First-principles data

We ran PBEsol with a finer k-mesh on r²SCAN+rVV10 geometries on a shorted capacitor of polar (Pca21) Hf0.5Zr0.5O2 (111) between Pt(111) electrodes (6 cation planes thick, ordered alloy, fcc Pt strained to fit the film, abrupt single-domain model, polarization counted from cubic fluorite, polarized from bottom to top, with one O vacancy just above cation plane 4 from the bottom (by its place in the cubic fluorite), on a site that is threefold in the bulk, one per 45 Å², neutral cell) (remark: not checked against measurements; an electrode reconstructed; includes a local reversal of the film's polarization; the defect may be spread over several sites; includes a change in the film far from the defect; includes a slide or shear of the stack; includes the electrode's rearranging) and found that its vacancy formation energy E_f (O2 reference at 0 K, no correction) is 3.49 eV.
When a parallel-plate capacitor of wurtzite-type Al0.67Sc0.33N(0001) with both Al(111) plates grounded (8 cation planes thick, ordered alloy with zigzag chains of the rarer cation, fcc Al strained to fit the film, abrupt single-domain model, polarized from bottom to top, with one N vacancy in the outermost layer at the bottom interface, one per 55 Å², neutral cell) is calculated with PBEsol on r²SCAN+rVV10 geometries (remark: not checked against measurements; an electrode reconstructed), the vacancy formation energy E_f (N2 reference at 0 K, no correction) is 3.18 eV.
We ran r²SCAN+rVV10 on a shorted capacitor of wurtzite Al0.67Sc0.33N (0001) between Ti-ended TiN(111) electrodes (8 cation planes thick, ordered alloy with zigzag chains of the rarer cation, rock-salt TiN strained to fit the film, abrupt single-domain model, polarized from bottom to top, with one N vacancy in the outermost layer at the bottom interface, one per 55 Å², neutral cell) (remark: not checked against measurements; the electrode is strained by up to 5.6%) and found that its vacancy formation energy E_f (N2 reference at 0 K, no correction) is 3.50 eV, its number of electrons accepted from the defect by the atoms of the bottom electrode itself, from Bader charge analysis is 0.15 and its Bader electron transfer from the defect to the top electrode atoms is -0.01.
When the Ir(111)/Pca2_1-Hf0.5Zr0.5O2(111)/Ir(111) junction in short circuit (6 cation planes thick, ordered alloy, fcc Ir strained to fit the film, abrupt single-domain model, polarization counted from cubic fluorite, polarized from bottom to top, with one O vacancy just above cation plane 4 from the bottom (by its place in the cubic fluorite), on a site that is fourfold in the bulk, one per 45 Å², neutral cell) is calculated with r²SCAN+rVV10 (remark: not checked against measurements), the vacancy formation energy E_f (O2 reference at 0 K, no correction) is 6.43 eV, the number of electrons accepted from the defect by the atoms of the bottom electrode itself, from Bader charge analysis is 0.09 and the Bader electron transfer from the defect to the top electrode atoms is 0.15.